Calculated properties

[Boltzmann equation in PET-MAD, on a structure that the potential relaxed and DFT didn't] InCdSbTe [R3m], temperature: 300: proportion of lattice thermal conductivity due to interband phonon tunnelling at 300 K (Boltzmann transport, machine-learned interatomic potential) = 1.04 %, Γ_4ph/Γ_total of heat-carrying modes (300 K, BTE, ML potential) = 21.0 %, Λ50 at 300 K (phonon BTE, MLIP) = 140.4 nm, lattice thermal conductivity κa at 300 K (Boltzmann transport, ML potential) = 6.08 W/(m K), bb component of the lattice thermal conductivity tensor at 300 K (BTE with MLIP force constants) = 6.08 W/(m K), phonon thermal conductivity along the c axis at 300 K from the BTE with an ML potential = 5.78 W/(m K)
[r2SCAN+U] erbium nickelate perovskite [P21/c]: bulk modulus K = 200 GPa
[DFT (r2SCAN)] barium platinum oxide BaPt3O4 [Pm-3n]: ρ = 12.20 g/cm^3, decomposition energy ΔEd (compound minus competing phases) = 172 meV per atom, energy of cohesion = 4.88 eV atom⁻¹, total DOS at the Fermi energy = 0.147 per eV per atom
[r2SCANh] Nb5Ba3O14N [P4bm]: E_form = -2.98 eV atom⁻¹
[DFT (r2SCAN)] MnFe2Co intermetallic [F-43m], (210)-oriented surface: surface energy σ = 2.25 J/m^2
[Boltzmann equation in PET-MAD, on a structure that the potential relaxed and DFT didn't] tantalum iron arsenide TaFeAs [F-43m], temperature: 300: direction-averaged lattice thermal conductivity at 300 K from the phonon BTE with a machine-learning interatomic potential = 23.18 W/(m K), largest eigenvalue of the κl tensor at 300 K (MLIP + BTE) = 23.18 W/(m K), lattice thermal conductivity along the least conductive direction at 300 K (BTE, machine-learned potential) = 23.18 W/(m K), ratio of maximum to minimum directional lattice thermal conductivity at 300 K from the Boltzmann transport equation with a machine learning interatomic potential = 1.00, Tr(κL)/3 of the isotope-pure crystal at 300 K from the phonon Boltzmann equation with an ML interatomic potential = 23.26 W/(m K), average phonon broadening relative to mode frequency at 300 K from the BTE with a machine-learning force field = 0.50 %
[r2SCAN+U] titanium vanadium oxide Ti2VO4 [Fdd2]: shear modulus G = 86 GPa, Young's modulus = 221 GPa
[derived from AMSET without the carriers' screening of phonons (r2SCAN's bands fitted to HSE06's, with spin-orbit coupling), and from the phonons' Boltzmann equation (r2SCAN)] Bi2In2Na2Sb5As [P21/m], temperature: 300: peak n-type ZT at 600 K with the lattice thermal conductivity scaled from 300 K = 1.66
[DFT (r2SCAN)] aluminum orthoarsenate (AlAsO4) [Cmmm], temperature: 300, grain: 20: r2SCAN-BTE phonon thermal conductivity at 300 K, maximised over all directions = 68.36 W/(m K), direction-averaged phonon thermal conductivity of the isotopically pure crystal at 300 K from the Boltzmann transport equation with r2SCAN = 49.94 W/(m K), four-phonon scattering rate of heat-carrying phonons normalized to their total rate at 300 K (Boltzmann equation, r2SCAN functional) = 3.3 %, phonon mean free path at 50% cumulative lattice thermal conductivity at 300 K (BTE, r2SCAN) = 71.1 nm, lattice thermal conductivity along the a axis at 300 K from the Boltzmann transport equation with r2SCAN = 54.39 W/(m K), κL along b at 300 K (r2SCAN, phonon BTE) = 26.77 W/(m K)
[r2SCAN's bands fitted to HSE06's (with spin-orbit coupling)] calcium cadmium oxide CaCdO2 [R-3m], temperature: 600, bands: hse06, doping: 21: band gap Eg used in the calculation (HSE06 including spin–orbit interaction, overlap counted as negative) = 3.35 eV
[hybrid DFT (HSE06)] KSnSb [R3m]: E_form = -0.38 eV atom⁻¹
[a learned potential, quasi-harmonic to first order, on a structure that the potential relaxed and DFT didn't] Li13Ni6Ge5O21F3 [Cm]: αL (directional avg., 300 K, ML potential) = 14.5 10⁻⁶/K, mean αL (ML potential, 300–1000 K) = 17.1 10⁻⁶/K, Grüneisen parameter γ at 300 K (MLIP) = 1.51, thermal pressure coefficient at 300 K from a machine-learning potential = 5.47 MPa/K
[r2SCAN+U] LiCrSe2O6(01-11) surface [P3] (remark: may be polar): surface energy σ = 0.70 J/m^2
[AMSET without the carriers' screening of phonons (r2SCAN's bands fitted to HSE06's, with spin-orbit coupling)] Cs2BiVO6 [Pnma], temperature: 900, bands: hse06, carriers: electrons, doping: 19: electron mobility at 900 K (AMSET) = 1 cm²/(V s), electron mobility μe at 900 K along the second-highest-mobility axis (AMSET) = 0.0 cm²/(V s), Fröhlich scattering fraction for electrons in the impurity-free crystal at 900 K = 88 %, 1/τ_POP (electrons, pure crystal, 900 K) = 1628.1 per ps, AMSET-calculated mobility at 900 K for an electron concentration of 10¹⁹ cm⁻³ = 1 cm²/(V s), electrical conductivity σ calculated with AMSET for 10¹⁹ cm⁻³ electron doping at 900 K = 1 S/cm
[DFT (r2SCAN)] strontium gold aluminum oxide Sr3Au2Al2O5 [I213]: total magnetic moment per atom = 0.00 Bohr magnetons per atom
[r2SCAN+rVV10] Hg3As2Se6 [I-43m]: volume = 30.0 Å3/atom
[r2SCAN+U] iron aluminum titanium oxide FeAlTiO5 [Cmc21] (remark: without scattering by spins): BTE-calculated LTC along the a axis at 300 K using r2SCAN+U = 10.12 W/(m K), b-axis κL at 300 K from the phonon BTE with r2SCAN+U = 9.63 W/(m K), κL along c at 300 K (r2SCAN+U, phonon BTE) = 12.14 W/(m K), largest eigenvalue of κ_lat (r2SCAN+U, phonon BTE, T = 300 K) = 12.14 W/(m K), average lattice thermal conductivity of the isotopically pure crystal at 300 K (BTE, r2SCAN+U) = 10.65 W/(m K)
[DFT (r2SCAN)] NiAs-type scandium monotelluride [P63/mmc]: total magnetic moment per atom = 0.00 Bohr magnetons per atom
[Boltzmann equation in r2SCAN] cadmium zinc sulfide CdZn4S5 [R3m], temperature: 300: r2SCAN direction-averaged lattice thermal conductivity κL at 300 K = 10.8 W/(m K), lattice thermal conductivity along the least conductive direction at 300 K (BTE, r2SCAN) = 8.35 W/(m K), lattice thermal conductivity anisotropy ratio κ_max/κ_min at 300 K (BTE, r2SCAN) = 1.44, r2SCAN BTE mode-averaged phonon linewidth normalized by frequency at 300 K = 1.86 %, fraction of the phonon thermal conductivity carried by interband tunneling at 300 K (r2SCAN BTE) = 1.37 %
[DFT (r2SCAN)] NbBiBaKO6 [F-43m]: volume = 14.8 Å3/atom
[DFT-LDA] iron beryllium boride FeBe4B [R3m]: volume = 7.1 Å3/atom
[the Bethe-Salpeter equation (on r2SCAN's bands)] GaAlN2 [Pmc21]: lowest singlet exciton binding energy from the Bethe–Salpeter equation = 0.144 eV, oscillator strength of the first bright exciton along its strongest polarization direction = 1.0 per nm³, total oscillator strength of the first bright excitonic transition = 0.32 per nm³, energy of the first non-dark singlet exciton relative to the lowest singlet = 0.000 meV, energy of the first bright exciton relative to the lowest singlet exciton = 0.000 meV
[r2SCANh] BiAl6Ga4Sb7As2 [P1]: E_form = -0.31 eV atom⁻¹
[r2SCAN+U] CoAlB2O6 [R-3], temperature: 300: largest eigenvalue of κ_lat (r2SCAN+U, phonon BTE, T = 300 K) = 50.71 W/(m K), average lattice thermal conductivity of the isotopically pure crystal at 300 K (BTE, r2SCAN+U) = 47.93 W/(m K), relative weight of four-phonon processes in the scattering of heat-conducting phonons at 300 K (r2SCAN+U Boltzmann transport) = 2.0 %, MFP above which phonons contribute half of κL at 300 K from the Boltzmann transport equation with r²SCAN+U = 64.9 nm, BTE-calculated LTC along the a axis at 300 K using r2SCAN+U = 50.71 W/(m K), b-axis κL at 300 K from the phonon BTE with r2SCAN+U = 50.71 W/(m K)
[HSEsol, of the electrons alone, at long wavelengths] Ga3P4H3 [Cmc21]: refractive index anisotropy (Δn) = 0.017, refractive index = 2.693
[r2SCAN+rVV10] Sr4ONH2 [R-3m], (01-18) surface: surface energy σ = 0.30 J/m^2
[DFT (r2SCAN)] Cu3AlS4 [I-42m], (112) surface: surface energy σ = 0.63 J/m^2
[r2SCAN+rVV10] Cd5Hg3As4Br4 [P2/m]: electron DOS mass = 0.20 m₀, DOS effective mass md* for holes = 0.87 m₀, closest approach in energy of the next band to the lowest conduction band in the vicinity of the CBM = 0.59 eV, smallest principal value of the conduction-band effective mass tensor = 0.12 m₀, maximum directional electron effective mass = 0.32 m₀, energy separation between the CBM and the opposite-spin conduction band edge = 0.00 eV
[Boltzmann equation in r2SCAN] TaCu3Te3Se [R3m], temperature: 300: directionally averaged lattice thermal conductivity κL at 300 K from the r2SCAN phonon BTE = 4.21 W/(m K), lattice thermal conductivity along the least conductive direction at 300 K (BTE, r2SCAN) = 4.20 W/(m K), lattice thermal conductivity anisotropy ratio κ_max/κ_min at 300 K (BTE, r2SCAN) = 1.01, r2SCAN BTE mode-averaged phonon linewidth normalized by frequency at 300 K = 1.49 %, fraction of the phonon thermal conductivity carried by interband tunneling at 300 K (r2SCAN BTE) = 1.16 %
[r2SCAN+rVV10] cadmium indium lead phosphide CdIn2PbP4 [I-42m], no spin: volume = 26.1 Å3/atom
[hybrid DFT (HSE06)] RhTa13O34 [P1]: calculated Eg = 3.44 eV
[HSE06+D3] Cu2MgTe2 [R-3m]: total magnetic moment per atom = 0.00 Bohr magnetons per atom